vdW-DF2 run on Ag2CdP2S6, sheet finished: ionization potential = 6.42 eV
TM run on CuSrAs, (11-20)-oriented film, approximately 8 Å thick, indexed in the unit cell of the ordered structure finished: ionization potential = 3.33 eV
HSE06 run on (110) GaLiO2 surface [#122], d_slab = 7.9 Å finished: ionization potential = 7.31 eV
LAK run on (101) AlAgSe2 surface [#84], d_slab = 17.2 Å finished: ionization potential = 6.11 eV
rMS-RPBEl run on (11-20) Cd2MgSe2Te surface [#156], d_slab = 8.7 Å finished: ionization potential = 5.57 eV
HISS+SOC run on Hf2S3Te [#12], 2D sheet, number of layers: 1 (remark: doubtful: this k-mesh is coarse for a metal) finished: ionization potential = 5.58 eV
HSE06 run on (10-10) Pb3Se2Te surface [#164], d_slab = 11.4 Å finished: ionization potential = 5.17 eV
HISS run on (001) MgBa2O3 surface [#15], d_slab = 6.2 Å finished: ionization potential = 5.39 eV
LDA run on (110) CuScSSe surface [#12], d_slab = 10.7 Å finished: ionization potential = 5.55 eV
r²SCAN run on (11-20) Ga4InNAs4 surface [#160], d_slab = 7.8 Å finished: ionization potential = 5.34 eV
r²SCAN run on BiSn3LiTe5, (11-20)-oriented film, thickness ≈ 9 Å, indices referred to the ordered cell, Pb substituted for the outermost Sn finished: ionization potential = 4.43 eV
HSE06 run on (110) GeSi3 surface [#122], H-terminated 11.6 Å slab finished: ionization potential = 4.92 eV
r2SCAN+D3(BJ) run on In2Sb4Te9 [#8], 2D sheet, number of layers: 1 (remark: doubtful) finished: ionization potential = 5.28 eV
HSE06 run on (100) SnGeSi4 surface [#119], H-terminated 6.0 Å slab finished: ionization potential = 4.88 eV
PBEsol run on (100) PbAgSeF surface [#129], d_slab = 6.1 Å finished: ionization potential = 4.27 eV
PBEsol run on Cs2SnCl4Br2 [I4/mmm], (100) surface, 11.3 Å film finished: ionization potential = 6.90 eV